First-principles data

HSE06 gives interstitial oxygen close to the interface of m-HfO2(001) with amorphous SiO2 (5.4 Å into the amorphous SiO2 from interface 2, bonded to 2 Si at charge 0, bonded to 2 Si at charge -2) (remark: one site in one model; the defect moves or rebonds away from this site; this method missed its lab check) an A_iso(17O) of the atom with the highest spin population, q = -1 of -56.6 MHz.
HSE06 predicts that substitutional gallium (Ga_Hf) near the interface in an amorphous HfO2-on-InGa3Zn2O8 stack, both layers amorphous (0.8 Å into the amorphous HfO2 from interface 2, at a site bonded to 6 O) (remark: one site in one model; this method missed its lab check) has an A_iso(17O) of the atom with the highest spin population, q = 0 of -55.2 MHz.
HSE06 gives Cu on Ga's site near the interface of amorphous Al2O3 on amorphous InGa3Zn2O8 (0.4 Å into the amorphous InGa3Zn2O8 from interface 1, at a site bonded to 4 O) (remark: one site in one model; a broken-symmetry spin state; its depth differs with its charge; this method missed its lab check) an A_iso(17O) of the atom with the highest spin population, q = +4 of -42.5 MHz.
HSE06 gives oxygen interstitial close to the amorphous Al2O3/amorphous InGaZnO4 interface (0.9 Å into the amorphous Al2O3 from interface 2, bonded to 2 O at charge +2, bonded to 3 Al at charge -2) (remark: one site in one model; this method missed its lab check) an A_iso(17O) of the atom with the highest spin population, q = -1 of -48.3 MHz.
HSE06 predicts that substitutional zinc (Zn_Hf) near the interface in an amorphous HfO2-on-In3GaZn2O8 stack, both layers amorphous (5.4 Å into the amorphous HfO2 from interface 1, at a site bonded to 6 O) (remark: one site in one model; this method missed its lab check) has an A_iso(17O) of the atom with the highest spin population, q = -1 of -67.9 MHz.
HSE06 gives Ga_Si near the interface of the SiO2-capped polar faces of GaN (3.5 Å into the amorphous SiO2 from interface 1, the Ga face, (0001), of GaN against SiO2, at a site bonded to 4 O) (remark: one site in one model; this method missed its lab check) an A_iso(17O) of the atom with the highest spin population, q = 0 of -51.5 MHz.
HSE06 gives indium vacancy with 2 incorporated hydrogen atoms near the interface of amorphous HfO2 on amorphous In2O3 (3.0 Å into the amorphous In2O3 from interface 1) (remark: one site in one model; this method missed its lab check) an A_iso(17O) of the atom with the highest spin population, q = 0 of -62.0 MHz.
HSE06 gives a near-interface O interstitial at Al2O3 on GaN(0001) (0.1 Å into the amorphous Al2O3 from interface 2, the N face, (000-1), of GaN against Al2O3, bonded to 3 Al at charge 0, bonded to 3 Al at charge -2) (remark: one site in one model; the defect moves or rebonds away from this site; its depth differs with its charge; this method missed its lab check) an A_iso(17O) of the atom with the highest spin population, q = -1 of -49.0 MHz.